Simulation summary

| Formula | Symmetry | Case | Method | Remark | Result | experiment |
|---|---|---|---|---|---|---|
| La₂Ni₃ | Cmce, no. 64 | - | vdW-DF | - | density of states N(E) averaged over approximately E_F ± 0.2 eV 0.867 states/eV per atom | - |
| Y3CuAl3Si2 | P-62m | (10-10) surface, 17.8 Å film | r2SCAN+SOC | - | density of states N(E) averaged over approximately E_F ± 0.2 eV 0.401 states/eV per atom | - |
| La₂Pd₆Al | P3̄m1, no. 164 | (101̄0) facet, 19.8 Å thin film | r²SCAN | - | density of states N(E) averaged over approximately E_F ± 0.2 eV 0.343 states/eV per atom | - |
| CaBi | - | (101̄0) surface slab, slab thickness of about 13 Å | GGA-PBEsol | doubtful | density of states N(E) averaged over approximately E_F ± 0.2 eV 0.338 states/eV per atom | - |
| B2 PtAl | Pm-3m | (110) surface, 6.5 Å film | GGA-PBEsol | - | density of states N(E) averaged over approximately E_F ± 0.2 eV 0.420 states/eV per atom | - |
| TiSnTaS₆ | Cm, no. 8 | - | r2SCAN+D3(BJ) | - | density of states N(E) averaged over approximately E_F ± 0.2 eV 0.286 states/eV per atom | - |
| LaGeI | P3̄m1, no. 164 | two-dimensional crystal, thickness 1 layer | rVV10 | doubtful | density of states N(E) averaged over approximately E_F ± 0.2 eV 0.358 states/eV per atom | - |
| Ti₃FeRh₂ | P4/mmm, no. 123 | - | optB88-vdW | - | density of states N(E) averaged over approximately E_F ± 0.2 eV 0.932 states/eV per atom | - |
| TaWC₂ | - | (112̄0) surface slab, slab thickness of about 7 Å | optB88-vdW | - | density of states N(E) averaged over approximately E_F ± 0.2 eV 0.545 states/eV per atom | - |
| IrRhNi₂Al₄ | P4/mmm, no. 123 | (110) facet, 4.1 Å thin film | GGA-PBEsol | doubtful | density of states N(E) averaged over approximately E_F ± 0.2 eV 0.495 states/eV per atom | - |
| LaCoPO | P4/nmm, no. 129 | (100) facet, 7.8 Å thin film | DFT-LDA | - | density of states N(E) averaged over approximately E_F ± 0.2 eV 0.371 states/eV per atom; highest spin moment of any atom 0.000 μB | - |
| Ag₃Cu | P4/nmm, no. 129 | (100) facet, 8.5 Å thin film | HSE | doubtful | density of states N(E) averaged over approximately E_F ± 0.2 eV 0.313 states/eV per atom | - |
| TiNbMo2N4 | P-6m2 | (11-20) surface, 5.7 Å film | vdW-DF-cx | - | density of states N(E) averaged over approximately E_F ± 0.2 eV 0.644 states/eV per atom | - |
| RhNi3 | Pm-3m | - | GGA-PBEsol | - | density of states N(E) averaged over approximately E_F ± 0.2 eV 1.706 states/eV per atom; mean carrier speed at the Fermi energy 2.382 10⁵ m/s; spin polarization ratio near the Fermi energy -44.45 %; Voigt–Reuss–Hill shear modulus 105.5 GPa; Young's modulus (Voigt–Reuss–Hill average) 275.3 GPa; elastic stiffness c11 319.7 GPa | - |
| CuGaSn | R-3m | - | HSE | - | density of states N(E) averaged over approximately E_F ± 0.2 eV 0.316 states/eV per atom | - |
| NbWMo4 | Cmm2 | (010) surface, 11.2 Å film | r²SCAN | - | density of states N(E) averaged over approximately E_F ± 0.2 eV 0.656 states/eV per atom | - |
| Ta₂BSe₂ | R3̄m, no. 166 | - | TASK | - | density of states N(E) averaged over approximately E_F ± 0.2 eV 0.267 states/eV per atom | - |
| V₂CS | R3̄m, no. 166 | (112̄0) facet, 7.6 Å thin film | HSE | - | density of states N(E) averaged over approximately E_F ± 0.2 eV 0.504 states/eV per atom | - |
| YCuMnTe₃ | Cmcm, no. 63 | two-dimensional crystal, thickness 1 layer | rVV10 | - | density of states N(E) averaged over approximately E_F ± 0.2 eV 0.236 states/eV per atom; spin polarization ratio near the Fermi energy 10.28 %; highest spin moment of any atom 4.083 μB | - |
| Ta₂Mo₉ | P1̄, no. 2 | (001) facet, 13.6 Å thin film | r²SCAN | - | density of states N(E) averaged over approximately E_F ± 0.2 eV 0.703 states/eV per atom | - |
| FePd₃ | R3̄m, no. 166 | - | MS-PBEl | - | density of states N(E) averaged over approximately E_F ± 0.2 eV 0.855 states/eV per atom; mean carrier speed at the Fermi energy 3.979 10⁵ m/s; spin polarization ratio near the Fermi energy -41.08 %; highest spin moment of any atom 3.212 μB | FePd3 (Cu3Au type, Pm-3m): ordered moment 3.1 μB (for Fe, atomically ordered, neutron diffraction) |
| Zr2FeSi2 | P4/mbm | (100) surface, 6.1 Å film | DFT-LDA | - | density of states N(E) averaged over approximately E_F ± 0.2 eV 0.844 states/eV per atom | - |
| Rh₄Co | R3̄m, no. 166 | (101̄1) facet, 4.6 Å thin film | r²SCAN | - | density of states N(E) averaged over approximately E_F ± 0.2 eV 1.289 states/eV per atom; spin polarization ratio near the Fermi energy -23.99 %; highest spin moment of any atom 2.248 μB | - |
| Ti2WCu | P4/mmm | (110) surface, 8.9 Å film | GGA-PBEsol | - | density of states N(E) averaged over approximately E_F ± 0.2 eV 1.055 states/eV per atom | - |